Calculated properties

La₄PS₂Se in P2/m, monoclinic was studied in r2SCAN+rVV10, where its elastic constant C46 equals 27.6 GPa.
Within r2SCAN+U, CuMo₃Na₄O₁₂ in P1̄, triclinic is found to have a distance between the nearest molybdenum and oxygen atoms of 1.75 Å, a distance between the nearest copper and oxygen atoms of 1.93 Å and a distance between the nearest sodium and oxygen atoms of 2.30 Å.
Within r2SCAN+rVV10, C₄HF₃N₂O in P2₁/c, monoclinic is found to have a formation energy per atom of -0.65 eV atom⁻¹.
ErP₃Zn₃ in P6₃/mmc, hexagonal was studied in r2SCAN, where its valence-band separation Ev1 − Ev2 equals 0.00 eV.
Within r2SCAN+rVV10, C₁₃H₁₂BrCl₂NO₅ in P1̄, triclinic is found to have a mean atoms-in-molecules (AIM) basin volume for C of 8.9 Å3, a mean atoms-in-molecules (AIM) basin volume for H of 6.2 Å3, a mean atoms-in-molecules (AIM) basin volume for O of 14.9 Å3, a mean atoms-in-molecules (AIM) basin volume for N of 10.7 Å3, a mean atoms-in-molecules (AIM) basin volume for Br of 33.6 Å3 and a mean atoms-in-molecules (AIM) basin volume for Cl of 28.4 Å3.
Within r2SCAN+rVV10, Br₇CsSb₂ in P1̄, triclinic is found to have a calculated lowest direct bandgap of 2.99 eV and a calculated band gap with SOC of 2.84 eV.
SiVZr in P4/nmm, tetragonal was studied in r2SCAN, where its worst-axis resistivity scaling figure of merit ρ0 × λ equals 37.8 ×10⁻¹⁶ Ω m².
Br₂CaO in Cm, monoclinic was studied in r2SCAN, where its hole DOS effective mass equals 2.0 m_0, its effective DOS Nv (T = 300 K) equals 7.1e+19 per cm³ and its valence-band separation Ev1 − Ev2 equals 0.19 eV.
Within r2SCAN, MnPtZn₄ in P2₁/m, monoclinic is found to have an electric field gradient (EFG) Vzz at manganese nuclei of -5.46 ×10²¹ V/m², an EFG asymmetry (Mn) of 0.12, a magnitude of the Mn quadrupole coupling constant of 43.6 MHz and a highest nuclear quadrupole resonance frequency of manganese of 13.0 MHz.
Within r2SCAN, spinel CrCuS₄Ti in Imma, orthorhombic is found to have a V/N of 17.5 Å³/atom.
Fe2VS4 in P-1 was studied in r2SCAN, where its formation energy per atom equals -0.73 eV atom⁻¹.
Within r2SCAN+U, CoO₅Ra₃ in I4/mcm, tetragonal is found to have a total magnetic moment per atom of 0.00 Bohr magnetons per atom.
Within r2SCAN, MgHf5 in P-62m is found to have a distance between the nearest magnesium and hafnium atoms of 3.12 Å and a shortest Hf–Hf distance of 3.13 Å.
Within r2SCAN, AuIn₄La in Cmcm, orthorhombic is found to have an interband imaginary permittivity ε″ at 3 eV of 14 and an interband imaginary permittivity ε″ at 5 eV of 4.8.
Within r2SCAN, CuSc₄Zn in P4/mmm, tetragonal is found to have a formation energy per atom of -0.19 eV atom⁻¹.
Ag2CuPdCl6 in P1 was studied in r2SCAN+rVV10 shifted to the HSE06 gap, where its refractive index extrapolated to infinite wavelength equals 2.29, its ε_inf equals 5.24, its index of refraction n for 589 nm light equals 2.63, its optical birefringence (λ → ∞) equals 0.396, its optical birefringence at 589 nm equals 0.675 and its lowest photon energy with direct absorption coefficient α_dir ≥ 1 μm⁻¹ equals 1.83 eV.
Within r2SCAN+U, O₉P₂Pb₂V in P2₁/c, monoclinic is found to have a magnitude of the V spin magnetic moment with spin-orbit coupling of 0.72 μ_B.
Within r2SCAN+U, BiCoO₅P in P2₁/c, monoclinic is found to have an elastic constant C11 of 133 GPa, an elastic constant C12 of 47.6 GPa, an elastic constant C13 of 62.2 GPa, an elastic constant C22 of 174 GPa, an elastic constant C23 of 68.4 GPa and an elastic constant C33 of 148 GPa.
Au₂GaY₃ in P4/mmm, tetragonal was studied in r2SCAN, where its optical reflectivity R at 450 nm equals 46 %, its optical reflectivity R at 550 nm equals 53 %, its optical reflectivity R at 633 nm equals 56 % and its optical reflectivity R at 650 nm equals 56 %.
Within r2SCAN+rVV10, As₂AuBa₄Bi₂ in C2/m, monoclinic is found to have an orbital-resolved DOS at EF for Ba 5d (eV⁻¹ per Ba atom) of 0.046, an orbital-resolved DOS at EF for Au 5d (eV⁻¹ per Au atom) of 0.006, an orbital-resolved DOS at EF for Bi 6s (eV⁻¹ per Bi atom) of 0.016, an orbital-resolved DOS at EF for Bi 6p (eV⁻¹ per Bi atom) of 0.22, an orbital-resolved DOS at EF for As 4s (eV⁻¹ per As atom) of 0.002 and an orbital-resolved DOS at EF for As 4p (eV⁻¹ per As atom) of 0.043.
Within r2SCAN+rVV10, Zn₃(AsO₄)₂·8H₂O in C2/m, monoclinic is found to have an energy above the hull (EAH) of 0.0 meV atom⁻¹, an energy of cohesion of 3.81 eV atom⁻¹ and a mass density of 3.39 g/cm3. Experiment gives Zn3(AsO4)2·8H2O (C2/m) a density of 3.309 g/cm³ (köttigite, single crystal, 288 K, synthetic crystals).
Within r2SCAN, MgPd₆Zn₅ in Cmmm, orthorhombic is found to have a formation energy per atom of -0.62 eV atom⁻¹.
Within r2SCAN+rVV10 shifted to the HSE06 gap, Ge4Te3Se in R3m is found to have a calculated absorption onset relative to the band gap of 0.09 eV, a lowest photon energy with direct absorption coefficient α_dir ≥ 10 μm⁻¹ of 1.08 eV, an optical absorption coefficient for vertical transitions at a wavelength of 589 nm of 110 per μm and a limiting efficiency of a 0.5-micrometre-thick solar cell based on the direct absorption spectrum of 12.9 %.
CaMgTi2O6 in C2/c was studied in r2SCAN, where its elastic constant C11 equals 161 GPa, its elastic constant C12 equals 64.1 GPa, its elastic constant C13 equals 68.1 GPa, its elastic constant C22 equals 123 GPa, its elastic constant C23 equals 49.2 GPa and its elastic constant C33 equals 160 GPa.